{"compound": "MoNbN", "space_group": "P3m1, #156", "method": "r2SCAN", "mean density of states in a window of roughly ±0.4 eV centred on EF [states/eV per atom]": 0.605}
{"compound": "Ta5Nb3C2N2", "space_group": "P3m1", "system": "Sb substituting for Nb (site 1 of 3), 1 in 12", "method": "r2SCAN", "a-axis lattice constant [Å]": 3.107, "c [Å]": 19.77, "average distance from the impurity site to the 3 nearest atoms [Å]": 2.548, "relative change in mean atomic volume [%]": 0.585}
{"compound": "Sn4AuPd", "space_group": "P4/mmm, #123", "system": "point defect Cd_Sn, with 12.5% cadmium", "method": "r2SCAN", "mean density of states in a window of roughly ±0.4 eV centred on EF [states/eV per atom]": 0.366}
{"compound": "Ta5Nb3Mn4In4", "space_group": "I4mm", "method": "GAM", "mean density of states in a window of roughly ±0.4 eV centred on EF [states/eV per atom]": 0.810}
{"compound": "CaBa", "space_group": "R-3m, #166", "system": "point defect Ba_Ca[0], simulation box of 32 atoms", "method": "r2SCAN", "mean density of states in a window of roughly ±0.4 eV centred on EF [states/eV per atom]": 1.401}
{"compound": "AlFe2Ge", "space_group": "Pm-3m, #221", "system": "point defect Al_Fe[0], pure-element reservoirs, 32-atom supercell", "method": "r2SCAN+rVV10", "remark": "doubtful: it includes the strain energy of another functional's geometry", "formation enthalpy [eV]": 0.6}
{"compound": "AgZn2AlS4", "space_group": "I-42m", "system": "Hg substituting for Al, 1 in 4", "method": "r2SCAN-L", "theoretical largest energy gap near the Fermi level [eV]": 1.771, "theoretical energy gap between occupied and unoccupied states [eV]": 0.000}
{"compound": "Bi3In3Se8", "space_group": "R-3m, #166", "method": "HSE06", "remark": "doubtful: it includes the strain energy of another functional's geometry", "enthalpy of formation [eV/atom]": -0.4}
{"compound": "Ag4Mg6Ba", "space_group": "P-6m2, #187", "method": "LDA (VWN)", "theoretical band-gap energy [eV]": 0.0}
{"compound": "Ni7TaAs2", "space_group": "I4/mmm, #139", "system": "point defect V_Ta[0], simulation box of 50 atoms", "method": "PBEsol+DMFT", "largest long-lived d-shell local moment in the paramagnetic state [Bohr magnetons]": 0.110, "largest instantaneous d-shell magnetic moment [Bohr magnetons]": 1.032}
{"compound": "Zn4Ag4Au", "space_group": "I4/mmm, #139", "system": "(110) slab, t_film = 12.4 Å", "method": "PBEsol", "mean nearest-neighbour distance [Å]": 2.702, "separation of the film's two opposite outermost atomic planes [Å]": 10.13, "shortest interatomic contact [Å]": 2.689}
{"compound": "CsCO3", "space_group": "R-3c, #167", "system": "point defect V_O[0], simulation box of 40 atoms", "method": "r2SCAN", "total spin moment ms of the cell [Bohr magnetons]": 6, "maximum local spin moment [Bohr magnetons]": 0.251}
{"compound": "MgNi4Al8", "space_group": "C2/m", "system": "neutral Ni-on-Al antisite (14-fold site), 26-atom cell", "method": "LDA", "mean density of states in a window of roughly ±0.4 eV centred on EF [states/eV per atom]": 0.391}
{"compound": "Rh5Ru3", "space_group": "Pmm2, #25", "method": "MACE-MPA-0 (machine-learned potential)", "bulk elastic modulus [GPa]": 300}
{"compound": "AuPd2V", "space_group": "R3m, #160", "system": "(11-20) slab, t_film = 6.9 Å", "method": "PBEsol", "E_surf [J/m²]": 1.9}
{"compound": "Al4NiIrRu4", "space_group": "P4mm, #99", "method": "r2SCAN", "a-axis lattice constant [Å]": 2.934, "c [Å]": 15.20}